Within PET-OMAD-S (machine-learned potential), the (010) face of CsAuS [No. 63] (8.4-Å-thick slab) is found to have a surface formation energy of 0.20 J/m².
The (001) surface of NpS2 [P4/nmm] (22.4 Å film) was studied in DFT-PBEsol, where its surface formation energy equals 0.61 J/m².
Within PET-MAD-S 1.6 (machine-learned potential), the (11-20) face of PdAu2 [No. 166] (4.3-Å-thick slab) is found to have a surface formation energy of 1.34 J/m².
Within DFT-PBEsol, the (100) face of ordered ZnS0.2Se0.4Te0.4 [No. 119] (4.1-Å-thick slab) is found to have a surface formation energy of 0.31 J/m².
The (100) surface of TaV5C4 [C2/m] (12.3 Å film) was studied in WC (remark: doubtful: it includes the strain energy of another functional's geometry), where its surface formation energy equals 2.73 J/m².
Within HISS, the (010) surface of K2AgVS4 [Fddd] (9.6 Å film) (remark: doubtful: it includes the strain energy of another functional's geometry) is found to have a surface formation energy of 0.24 J/m².
The (101) face of beta-Ag2CdI4 [No. 121] (17.0-Å-thick slab) was studied in HISS (remark: doubtful: it includes the strain energy of another functional's geometry), where its surface formation energy equals 0.08 J/m².
The (100) face of Ir8Ni [No. 139] (8.1-Å-thick slab) was studied in DFT (LDA), where its surface formation energy equals 4.03 J/m².
The (001) face of LiInSi2O6 clinopyroxene (5.1-Å-thick slab) was studied in HSE12 (remark: doubtful: it includes the strain energy of another functional's geometry), where its surface formation energy equals 1.33 J/m².
The (100) face of BeZnSn2As4 [No. 121] (11.5-Å-thick slab) was studied in DFT (LDA) (remark: doubtful: it includes the strain energy of another functional's geometry), where its surface formation energy equals 1.05 J/m².
Within PET-MAD-S 1.6 (machine-learned potential), the (11-20) face of Sc2BiTe [No. 166] (6.2-Å-thick slab) is found to have a surface formation energy of 0.92 J/m².
The (100) surface of WAlO4 [Cmmm] (6.3 Å film) was studied in DFT-HSE06 (remark: doubtful: it includes the strain energy of another functional's geometry), where its surface formation energy equals 1.79 J/m².
Within DFT-PBEsol, the (010) surface of Sr5AgO6 [C2/m] (10.5 Å film) is found to have a surface formation energy of 1.14 J/m².
The (100) face of ordered Hg0.6Zn0.4Te [No. 5] (10.0-Å-thick slab) was studied in DFT-r2SCAN, where its surface formation energy equals 0.42 J/m².
Within DFT-PBEsol, the (100) surface of Fe4Ni5 [I4/mmm] (15.0 Å film) is found to have a surface formation energy of 2.77 J/m².
Within r2SCAN+SOC, the (101) face of Sr2Pd [No. 140] (12.7-Å-thick slab) (remark: doubtful: it includes the strain energy of another functional's geometry) is found to have a surface formation energy of 0.50 J/m².